According to DFT (PBEsol), TaWVC$_{3}$ (R3) has a N(E) within ~0.2 eV of E$_{F}$ of 0.769 states/eV per atom, a Hill shear modulus of 176.8 GPa, a Hill-averaged Young's modulus of 450.7 GPa, an elastic stiffness constant C$_{11}$ of 547.4 GPa, an elastic stiffness constant C$_{12}$ of 216.0 GPa and an elastic stiffness constant C$_{13}$ of 172.8 GPa.
According to PET-OMAD-S (machine-learned potential), LaCuAl$_{6}$ (P4/mmm) has an elastic stiffness constant C$_{44}$ of 33.83 GPa, an isotropic Poisson ratio (VRH) of 0.309, a v$_{L}$ (polycrystal) of 5.371 km s⁻¹, a S-wave velocity of the polycrystalline material of 2.822 km s⁻¹ and a Debye temperature (elastic) of 353.8 K.